Calculated properties

monoclinic HfO₂ (space group P2₁/c), Al_Hf-La_Hf, charge -1, spin 1/2, about C1 symmetry, nucleus: O with 1 O at 2.11 Å and 3 Hf at 2.12 to 2.15 Å, 2.11 Å from the atom with the most spin | DD-PBE0 on HSE06 geometries (remark: this charge is never the stable one) | isotropic ¹⁷O hyperfine coupling a -72.5 MHz | axial ¹⁷O hyperfine coupling b (A∥ = a + 2b) -79.0 MHz | quadrupole coupling eQVzz/h of ¹⁷O -6.56 MHz | net spin on the atom (in its Voronoi cell) 0.477 electrons
baddeleyite (ZrO₂), Ta_Zr defect, charge 0, spin 1/2, about C1 symmetry, nucleus: O with 3 Zr at 2.17 to 2.25 Å and 1 Ta at 2.23 Å, 2.23 Å from the atom with the most spin | HSE06 hybrid DFT | isotropic ¹⁷O hyperfine coupling a 2.53 MHz | axial ¹⁷O hyperfine coupling b (A∥ = a + 2b) -1.72 MHz | quadrupole coupling eQVzz/h of ¹⁷O -1.43 MHz | field-gradient asymmetry η 0.25 | net spin on the atom (in its Voronoi cell) 0.026 electrons | net p spin on the atom (in its PAW sphere) -0.001 electrons
alpha-Al2O3 (space group R-3c), Pd on Al's site, charge 0, spin 1/2, about C1 symmetry, nucleus: O with 4 Al at 1.85 to 1.98 Å, 4.7 Å from the atom with the most spin | DD-PBE0 on HSE06 geometries | isotropic ¹⁷O hyperfine coupling a -3.40 MHz | axial ¹⁷O hyperfine coupling b (A∥ = a + 2b) -1.26 MHz | quadrupole coupling eQVzz/h of ¹⁷O 2.82 MHz | net spin on the atom (in its Voronoi cell) 0.007 electrons
ordered Hf₀.₅Zr₀.₅O₂ (space group Pc), W_Hf-Hᵢ, polar orthorhombic phase, Hf and Zr in alternate (001) planes, charge -2, spin 1/2, about C1 symmetry, nucleus: O with 2 Zr at 2.03 to 2.15 Å and 1 Hf at 2.12 Å, 3.25 Å from the atom with the most spin | r²SCAN on HSE06 geometries (remark: in a test radical the isotropic part was over 25% off the all-electron value) | isotropic ¹⁷O hyperfine coupling a -7.21 MHz | axial ¹⁷O hyperfine coupling b (A∥ = a + 2b) -1.64 MHz
quartz (SiO₂) (space group P3₂21), C_Si-Zr_Si, charge +1, spin 1/2, about C1 symmetry, nucleus: O with 2 Si at 1.60 to 1.63 Å, 2.52 Å from the atom with the most spin | r²SCAN on HSE06 geometries (remark: in a test radical the isotropic part was over 25% off the all-electron value) | isotropic ¹⁷O hyperfine coupling a -6.72 MHz | axial ¹⁷O hyperfine coupling b (A∥ = a + 2b) -15.0 MHz
alpha-quartz GeO₂, Al_Ge-Hᵢ, charge +1, spin 1/2, about C1 symmetry, nucleus: O with 1 Al at 1.69 Å and 1 Ge at 1.73 Å, 2.8 Å from the atom with the most spin | r²SCAN on HSE06 geometries (remark: HSE06, which gave the structure, may spread the hole too far; in a test radical the isotropic part was over 25% off the all-electron value) | isotropic ¹⁷O hyperfine coupling a -7.93 MHz | axial ¹⁷O hyperfine coupling b (A∥ = a + 2b) -13.7 MHz
wurtzite ZnO (space group P6₃mc), Li_Zn-N_O, charge -1, spin 1/2, about C3v symmetry, nucleus: O with 4 Zn at 1.96 to 2.02 Å, 3.07 Å from the atom with the most spin, mean of 3 alike | r²SCAN on HSE06 geometries (remark: in a test radical the isotropic part was over 25% off the all-electron value) | isotropic ¹⁷O hyperfine coupling a -12.7 MHz | axial ¹⁷O hyperfine coupling b (A∥ = a + 2b) -4.64 MHz
beta-Ga₂O₃, In_Ga-Oᵢ, charge -1, spin 1/2, on the Ga site with 6 O at a mean 2.00 Å, about C1 symmetry, nucleus: O with 2 Ga at 2.02 to 2.10 Å, 2 O at 2.15 to 2.16 Å and 1 In at 2.29 Å, part of the defect and with the most spin | DD-PBE0 on HSE06 geometries (remark: this charge is never the stable one) | isotropic ¹⁷O hyperfine coupling a -37.9 MHz | axial ¹⁷O hyperfine coupling b (A∥ = a + 2b) -113 MHz | quadrupole coupling eQVzz/h of ¹⁷O -10.1 MHz | net spin on the atom (in its Voronoi cell) 0.678 electrons
bixbyite In₂O₃ (space group Ia3̄), N_O defect, charge +2, spin 1/2, about C1 symmetry, nucleus: O with 4 In at 2.16 to 2.23 Å, 2.71 Å from the atom with the most spin | DD-PBE0 on HSE06 geometries | isotropic ¹⁷O hyperfine coupling a -15.2 MHz | axial ¹⁷O hyperfine coupling b (A∥ = a + 2b) -7.84 MHz | quadrupole coupling eQVzz/h of ¹⁷O 1.51 MHz | net spin on the atom (in its Voronoi cell) 0.044 electrons
zircon-type HfSiO₄, Al_Si-V_O, charge 0, spin 1/2, about Cs symmetry, nucleus: O with 1 Al at 1.72 Å and 2 Hf at 2.11 to 2.13 Å, 1.72 Å from the atom with the most spin | PBEsol on HSE06 geometries | isotropic ¹⁷O hyperfine coupling a -31.5 MHz | axial ¹⁷O hyperfine coupling b (A∥ = a + 2b) -8.10 MHz | net spin on the atom (in its Voronoi cell) 0.056 electrons
tetragonal rutile SnO₂, In_Sn-In_Sn, charge -1, spin 1/2, about Cs symmetry, nucleus: O with 1 Sn at 2.12 Å and 2 In at 2.21 to 2.25 Å, with the most spin | HSE06 hybrid DFT | isotropic ¹⁷O hyperfine coupling a -50.0 MHz | axial ¹⁷O hyperfine coupling b (A∥ = a + 2b) -133 MHz | quadrupole coupling eQVzz/h of ¹⁷O -14.1 MHz | field-gradient asymmetry η 0.20 | net spin on the atom (in its Voronoi cell) 0.912 electrons | net s spin on the atom (in its PAW sphere) 0.013 electrons